Simulation summary

With HSE06, we obtain for W on Ga's site in wurtzite GaN in P63mc (charge +2, spin 1/2, about Cs symmetry, nucleus: Ga with 4 N at 1.92 to 2.00 Å, 3.27 Å from the atom with the most spin, mean of 2 alike) a quadrupole coupling eQVzz/h of ⁶⁹Ga of 24.6 MHz, a field-gradient asymmetry η of 0.28, a net spin on the atom (in its Voronoi cell) of 0.015 electrons, a net s spin on the atom (in its PAW sphere) of 0.006 electrons, a net p spin on the atom (in its PAW sphere) of 0.010 electrons and a net d spin on the atom (in its PAW sphere) of 0.001 electrons.
Calculations on randomly placed Br atoms on Rh sites in Rh in Fm-3m (2.9 per 100 lattice sites) with PBEsol yield a shortest distance from Br to the nearest Br of 3.05 Å, a shortest distance from Br to the nearest Rh of 2.47 Å and a shortest distance from Rh to the nearest Rh of 2.59 Å.
Calculations on *SiCl2N(CH3)2 → *N(CH3)2 + *SiCl2 on the Si-terminated (110) facet of Mo5Si3 with harmonic transition-state theory on RPBE//rev-vdW-DF2 yield a log10 of the forward rate constant in s⁻¹ (200 °C) of 10.4, a log10 of the forward rate constant in s⁻¹ (300 °C) of 11.1, a log10 of the forward rate constant in s⁻¹ (400 °C) of 11.5 and a log10 of the backward rate constant in s⁻¹ (300 °C, per site at unit coverages) of 4.6.
Calculations on an As_Zn center in ZnSe (in the q = +1 charge state) with r2SCAN yield a displacement of As from the lattice site of 0.00 Å.
Calculations on an O atom (bonded to 2 In and 1 Ga; 3.89 Å from the defect) at an O vacancy holding two H (charge +2; as one H on metal and a hydroxyl; the missing O was bonded to 1 In and 2 Ga; nearest metals Ga at 1.9 Å, In at 1.9 Å, Ga at 3.1 Å, Ga at 3.2 Å and Ga at 3.6 Å) in amorphous In-Ga-Zn oxide (In:Ga:Zn = 2:3:1) with HSE06 on r²SCAN geometries (remark: such values missed their lab check; a learned potential made the glass; includes a lasting rearrangement of the glass) yield a quadrupole coupling C_Q of ¹⁷O of 5.14 MHz.
With ωB97X-D3(BJ), we obtain for the reactant complex of the gas-phase ligand exchange SnCl2 + Si(CH3)3(N(CH3)2) → Sn(N(CH3)2)Cl + SiCl(CH3)3 (singlet) an entropy at 298 K and 1 bar relative to the separated reactants of -195.0 J/(mol K) and a total Hirshfeld charge on the first reactant's atoms of -0.25 e.
Calculations on Be on C's site in 3C-SiC in F-43m (neutral, 2 unpaired electrons) with HSE06 (partly with r²SCAN force constants) + T-matrix (remark: not checked against measurements; leaves out scattering by the defect's spin or reorientation; from a small supercell, whose images affect the defect strongly) yield a lowest resonant phonon-scattering frequency (sharp or broad, from the scattering phase shifts) of 4.8 THz.
Calculations on one S atom on free-standing monolayer 1H-WS2 with one S vacancy in the upper face with rev-vdW-DF2 on r²SCAN+rVV10 geometries (remark: r2SCAN+rVV10 missed the one such barrier measured; bonds of the sheet break open; the guest pulls one of the sheet's atoms from its place; the atom probably desorbs more easily than it passes; changing places with one of the sheet's atoms may be far easier; partly strain, at r2SCAN+rVV10's lattice constant) yield a barrier to pass through the sheet from where it lands (from above) of 7.15 eV and a barrier to pass through the sheet from where it lands (from below) of 3.03 eV.
Calculations on the reaction Hf(NH3)Cp2Cl2* → Hf(NH3)Cp2Cl* + Cl* on Hf/N-terminated HfN(100) with harmonic transition-state theory on r²SCAN+rVV10//rev-vdW-DF2 (remark: the same calculation in rev-vdW-DF2 missed its lab check on barriers; no saddle, as the path falls straight to the products) yield a log10 of the forward rate constant in s⁻¹ (200 °C) of 8.5, a log10 of the forward rate constant in s⁻¹ (300 °C) of 9.4, a log10 of the forward rate constant in s⁻¹ (400 °C) of 9.9 and a log10 of the backward rate constant in s⁻¹ (300 °C, per site at unit coverages) of 4.4.
With r2SCAN, we obtain for an O atom (bonded to 2 Ga and 1 Zn; 3.61 Å from the defect) at an O vacancy (charge +2; the missing O was bonded to 1 In and 2 Ga; nearest metals Ga at 1.8 Å, In at 2.4 Å, Ga at 2.7 Å, Ga at 3.2 Å and In at 3.6 Å) in a-InGaZnO (In:Ga:Zn = 1:1:2) (remark: not checked against measurements; a learned potential made the glass; without the cell's charged background, about 0.2 eV higher per unit of positive charge; with the core hole its sign may differ) an initial-state O 1s binding-energy shift (relative to its element's mean in the defect-free film) of 0.12 eV and an initial-state O 1s binding-energy shift (relative to the same atom without the defect) of 0.08 eV.
With r2SCAN, we obtain for a Li_Al center in AlN (net spin moment: 2 μB for charge 0, 1 μB for charge -1) a mass-weighted displacement ΔQ between the charge states (0/-1) of 1.01 amu^½ Å and a largest displacement of an atom between the charge states (0/-1) of 0.13 Å.
Calculations on the reaction MoCl5* → MoCl4* + Cl* on Si-terminated Mo3Si(110) precovered with 3.0 N(CH3)2 per nm² (1.35 nm² cell) with harmonic transition-state theory on r²SCAN+rVV10//rev-vdW-DF2 (remark: the same calculation in rev-vdW-DF2 missed its lab check on clean surfaces' barriers; the layer rearranges into a higher form than its reference, and a lower one may exist; may be too fast, as any rise to the separated fragments isn't counted) yield a log10 of the forward rate constant in s⁻¹ (200 °C) of 10.1, a log10 of the forward rate constant in s⁻¹ (300 °C) of 10.6, a log10 of the forward rate constant in s⁻¹ (400 °C) of 10.9 and a log10 of the reaction probability per collision from the gas (300 °C, if the layer doesn't block it) of 0.0.